Simulation summary

Formula & Space group & System & Method & Theoretical bandgap [eV] \\
\hline
Sc2AlN3 & C2/m & +1.5% shear strain between [010] and [100] & DFT-HSE06 & 1.39 \\
In$_4$AsSb$_3$ & Pmm2 & +1% biaxial strain in the (001) plane & DFT-PBEsol & 0.00 \\
Ta-Nb-Mo compound TaNb$_2$Mo$_5$ & I4/mmm & - & DFT-HSE06 & 0.00 \\
Pd$_2$PtTeS$_4$Se & P1 & - & HSE06+D3(BJ) & 0.00 \\
Nb-V-Al compound Nb$_2$V$_3$Al & R$\bar{3}$m & - & r2SCAN-L & 0.00 \\
LaAl$_2$B$_2$ (lanthanum aluminum boride) & P$\bar{3}$m1 & - & rMS-RPBEl & 0.00 \\
MgTaSb (magnesium tantalum antimonide) & P4/nmm & - & rev-vdW-DF2 & 0.00 \\
Pb$_2$ZnO$_3$ (lead zinc oxide) & Immm & - & r2SCAN+rVV10 & 0.87 \\
BaSrI2Br2 & Pmn21 & - & r2SCANh & 4.63 \\
Be2SSe & P-4m2 & - & SCAN & 2.96 \\
Cs$_2$SI$_4$ & I4/mmm & - & HISS & 2.94 \\
BeCN$_2$ & I$\bar{4}$2d & at 3 GPa & DFT-HSE06 & 5.72 \\
SrPb$_2$S$_3$ (strontium lead sulfide) & P$\bar{3}$m1 & - & PBE0-1/3 & 2.67 \\
magnesium aluminate spinel & - & -4.5% uniaxial strain along [111], other dimensions held & HSEsol & 7.29 \\
GaCl$_2$Br & C2/m & at 3 GPa & HSE06+D3 & 5.08 \\
NbW$_3$Se$_7$Te & P3m1 & - & r2SCAN+rVV10 & 0.00 \\